First-principles data

OH-terminated m-HfO2(001) (7.6 bridging OH nm⁻²), surface Hf atom (bonded to 6 O, and to O of the adsorbate; 1.1 Å below the adsorbate-free surface's top heavy atom) beside intact adsorbed RuO4, coverage 0.95 × 10¹⁴ cm⁻² by HSE06 ΔSCF on r²SCAN+rVV10 geometries (remark: its lab check passed, but had no case like this; its calibration, in a metal, may not carry over; less sure for a transition metal in a compound) -> EB(Hf 4f7/2) (adsorbate-free surface E_vac = 0, calibrated to one experimental line) 21.53 eV
clean Al(111), Si atom (bonded to 2 H and 2 I, and to Al of the surface) of intact adsorbed SiH2I2, coverage 0.91 × 10¹⁴ cm⁻² by r²SCAN on r²SCAN+rVV10 geometries -> ground-state Bader charge of Si 1.14 e, Si Bader charge (core-hole state, incl. hole charge) 0.55 e, ΔN_Bader of the adsorbate (core-hole state minus ground state, overestimates charge transfer) 0.65
TMS-capped α-cristobalite SiO2(101) with 2.4 nm⁻² OSi(CH3)3 and 2.4 nm⁻² OH, one impact of a neutral 50 eV Ar atom, incident along the normal, on a line that passes 1.79 Å from H 0.4 Å above the top and 1.19 Å from H 0.1 Å below the top, slab at 0 K, depths below the host's highest atom, negative above it by r²SCAN molecular dynamics (remark: one trajectory, not a mean) -> projectile kinetic energy Ek at time 26.5 fs 44.42 eV, projectile kinetic energy Ek at time 30.9 fs 43.90 eV, projectile kinetic energy Ek at time 43.6 fs 14.28 eV, projectile kinetic energy Ek at time 50.5 fs 4.53 eV, projectile kinetic energy Ek at time 138.5 fs 0.53 eV, projectile kinetic energy Ek at time 260.4 fs 0.14 eV
amorphous In-Ga-Zn oxide (In:Ga:Zn = 1:1:2), Zn atom (bonded to 4 O; to 5 O without the defect; 2.42 Å from the defect) at an O vacancy (charge +2; the missing O was bonded to 1 In, 1 Ga and 1 Zn; nearest metals In at 2.2 Å, Ga at 2.3 Å, Zn at 2.4 Å, Zn at 3.2 Å and Zn at 3.3 Å) by LAK on r²SCAN geometries (remark: such values missed their lab check; a learned potential made the glass) -> ⁶⁷Zn NMR quadrupolar coupling parameter C_Q 19.9 MHz
zinc-blende GaAs (space group F-43m), As on Ga's site next to O on As's site, charge +1, C3v symmetry, local vibrational mode: the only one, 2-fold degenerate by r²SCAN -> harmonic frequency 422 cm-1, ω_harm (64-site cell, 1 k-point) 424 cm-1, harmonic LVM frequency with the defect's ¹⁶O replaced by ¹⁸O 400 cm-1
surface reaction CH3CH(CH3)NCHCHNC(CH3)CH3_ads → CH3CH(CH3)NCHCNC(CH3)CH3_ads + H_ads on single-crystal Ni(111) by rev-vdW-DF2 (remark: this method missed its lab check) -> ETS − EIS, with the adsorbed reactant as initial state 0.41 eV
2H-AlN, (Zr_{Al}–O_{N}) defect complex, charge -2, atom: O with 3 Al at 1.79 to 1.98 Å, 1 Zr at 2.10 Å and 1 N at 2.30 Å, part of the defect by PBEsol ΔSCF on r²SCAN geometries (remark: such values missed their lab check) -> O 1s core-level binding energy shift relative to substitutional O on the N site in charge state +1 -4.00 eV
5-fold site on the GaF3(01-12) surface, ligand transfer F* + AlCl3 → Cl* + AlFCl2, which hands Cl to a top Ga atom (originally bonded to 5 F), surface unit cell of 2.01 nm² by rev-vdW-DF2//r²SCAN+rVV10 (remark: r2SCAN+rVV10 missed its lab check on barriers; no saddle was found; the ligand ends on another atom) -> energy barrier from the adsorbed state 1.57 eV
AlF3, recoiling F atom, α-AlF3 structure, bonded to 2 Al, 176-atom cell at 0 K, kicked along [0.7 0.3 -1 0.95], 28° from pointing at a bonded neighbour, on a line that passes 0.8 Å from the F atom 5.0 Å ahead, one trajectory after a recoil of 42.8 eV by HSE06 on r²SCAN geometries (remark: not checked against measurements) -> max. PE over trajectory frames (perfect lattice taken as zero) 27.99 eV
gaseous Ir(CH3O)2F4 by ωB97M-V//ωB97X-D3(BJ) -> 2S + 1 of the lowest-energy spin state 4
O absorbed interstitially just under the (100) surface of Rh, O coverage 5.2 atoms/nm² (3 per cell), most weakly bound atom at its most stable subsurface site within 2.15 Å of the surface, the rest staying adsorbed by rev-vdW-DF2 -> h_O above the clean-surface top atomic plane -0.38 Å, shortest d(O–Rh) 1.94 Å, nearest-neighbor O–O distance between this atom and the rest of the layer 3.89 Å, net charge on oxygen (Bader partitioning) -0.85 e
bare C54-TiSi2(001), N atom (in C2H6N; bonded to 2 C, and to Ti of the surface) of reacted ZrCp(NMe2)3 (split into C9H17N2Zr (on Si and Ti) and C2H6N (on Ti)), coverage 0.64 per nm² by RPBE ΔSCF on r²SCAN+rVV10 geometries (remark: its lab check passed, but had no case like this; the thin slab distorts; the surface is metastable, as it has a lower form; other products may be lower) -> N 1s BE (vs. EF, one-point calibration to experiment) 397.82 eV
amorphous In2O3, O atom (bonded to 4 In; 3.97 Å from the defect) at an O vacancy holding one H (charge +1; as H on metal; the missing O was bonded to 4 In; nearest metals In at 1.9 Å, In at 2.2 Å, In at 2.2 Å, In at 2.7 Å and In at 3.4 Å) by r²SCAN (remark: such values missed their lab check; a learned potential made the glass) -> ¹⁷O quadrupole coupling constant (C_Q) -1.04 MHz, asymmetry parameter of the nuclear quadrupole interaction 0.72
transition state in the aqueous cleavage of the W-N bond of WO2(OH)-NHWO2OH (a cluster model of the oxidised surface of a nitride of W) by water, 3 further explicit waters, in pure water, hydrolysis; at this point: W-N breaks by ωB97M-V/SMD//B3LYP-D4 -> IAO-derived charge of the tungsten center 2.10 e, intrinsic atomic orbital (IAO) charge of the departing nitrogen -0.93 e
complex of Te_S and an adjacent in-plane V_S in a free-standing 2H-phase MoS2 monolayer by HSE06 (remark: such values missed their lab check) -> ε(0/+) − Ev -0.19 eV, Ec − ε(0/+) 2.41 eV, ε(+1/0) − E_vac -6.56 eV, ε(-/0) − Ev 1.73 eV, Ec − ε(-/0) 0.49 eV, ε(0/-1) − E_vac -4.65 eV
Si3N4/GaN(1-100) interface with a nearby nitrogen vacancy, in a-Si3N4, 3.5 Å from interface 2, site bonded to 3 Si, EF at the GaN VBM, referenced to molecular N2 by HSE06 (remark: one site in one model; the defect moves or rebonds away from this site; not checked against measurements) -> E^f (q = -1) 7.61 eV
a-Ga-Zn-O (cation ratio Ga:Zn = 1:1), O atom (bonded to 1 Ga and 3 Zn at 1.86 to 2.04 Å), non-defective cell, melt-quench realization 8 by r²SCAN with semicore states (remark: such values missed their lab check; a learned potential made the glass) -> ¹⁷O quadrupole coupling constant (C_Q) -2.88 MHz
Ce-substituted Pca2₁ ZrO2, 12.5% of cation sites, (001) thin film, in-plane biaxial strain -2%, one Zr28Ce4O64 quasirandom supercell, homogeneous ferroelectric switching with the path passing through the tetragonal polymorph by r²SCAN+rVV10 (remark: not checked against measurements) -> ferroelectric switching energy barrier 25.6 meV per formula unit, energy of the switched state referenced to the as-built state, dopants staying on the same sites 4.5 meV per formula unit, Ps = ΔP/2 along the c axis 53.2 μC/cm2
aqueous cleavage of the Si-Si bond of SiH-Si at a corner of a ten-atom cage cut from silicon and capped with H, as on a (111) face (a cluster model of silicon) by HF with H3O⁺, extra explicit H2O: 3, etchant: 1 mol/L, preassociated, pathway: direct, no adduct by ωB97M-V/SMD//B3LYP-D4 (remark: this method missed its lab check; the change with temperature is unreliable) -> free energy of activation ΔG_act (80 °C, max. rise from reactants or any prior minimum) 163.7 kJ mol⁻¹, log10 of the reaction rate per bond in 1/s from the Eyring equation at 80 °C with the preassociated etchant complex at 1 M -11.3
Mo3Si (space group No. 223), Y_{Si} by r²SCAN (remark: not checked against measurements) -> heat of solution of yttrium (references: bulk Y and bulk Si) 4.55 eV
monolayer PtS2 supported by a polar CuGaP2Se6 monolayer, PtS2(√3×√3)/polar layer(1×1), interlayer twist 30°, polar layer strained to commensurability, its Cu-free face at the interface, its dipole away from the interface by rev-vdW-DF2 (remark: not checked against measurements; the polarity is only the starting one, as the polar layer doesn't keep both) -> valence band discontinuity (Ev of PtS2 minus Ev of the polar layer) -0.919 eV, E_VBM(PtS2) − E_vac(below the polar layer) -5.972 eV, E_CBM(PtS2) − E_CBM(polar layer) 0.065 eV, E_CBM(PtS2) − E_vac(below the polar layer) -4.336 eV
C (space group Fd-3m), Be on C's site next to interstitial H, charge 0, spin 1/2, about Cs symmetry, nucleus: C with 4 C at 1.53 to 1.56 Å, 2.41 Å from the atom with the most spin by HSE06 (remark: probably depends on the cell's size) -> A_iso(¹³C) 15.4 MHz, axial component b of the carbon-13 hyperfine tensor (A∥ = a + 2b) 5.26 MHz, atomic spin population (Voronoi partitioning) 0.036 electrons, integrated s spin density inside the atomic PAW sphere 0.003 electrons, l = 1 component of the spin population in the atom's PAW sphere 0.026 electrons
reaction of W(CH3O)F5 with CH3OH to form W(CH3O)2F4 and HF in the gas phase by transition-state theory with Eckart tunneling on ωB97M-V//ωB97X-D3(BJ) (remark: this method missed its lab check on rates) -> log₁₀ of the rate coefficient in cm³ molecule⁻¹ s⁻¹ at 100 °C in the high-pressure limit -23.1, log₁₀ of the rate coefficient in cm³ molecule⁻¹ s⁻¹ at 200 °C in the high-pressure limit -21.4, log₁₀ of the rate coefficient in cm³ molecule⁻¹ s⁻¹ at 300 °C in the high-pressure limit -20.4, log₁₀ of the rate coefficient in cm³ molecule⁻¹ s⁻¹ at 400 °C in the high-pressure limit -19.6
gaseous ZnMe(OtBu), name: (tert-butoxo)(methyl)zinc by G0W0@ωB97X-D3(BJ)//ωB97X-D3(BJ) -> negative of the energy of occupied level 1 relative to vacuum, counted from the highest, degenerate levels grouped 9.4 eV